Computed values

ωB97M-V//ωB97X-D3(BJ) predicts that the gas-phase dissociative ionization e⁻ + AlMe2(hmds) → AlMe2⁺ + hmds + 2 e⁻ (hmds: bis(trimethylsilyl)amido) (remark: not checked against measurements) has a reaction threshold energy from thermochemistry at 0 K of 10.97 eV.
ωB97M-V//ωB97X-D3(BJ) predicts that the gas-phase dissociative electron attachment e⁻ + NbCl5(py) → NbCl4(py)⁻ + Cl (py: pyridine) (remark: not checked against measurements) has a reaction threshold energy from thermochemistry at 0 K of 0.48 eV.
r2SCAN-D4//ωB97X-D3(BJ) gives the gas-phase dissociative ionization e⁻ + Y(OH)(OEt)2 → Y(OEt)2⁺ + OH + 2 e⁻ (remark: not checked against measurements) a reaction threshold energy from thermochemistry at 0 K of 10.43 eV.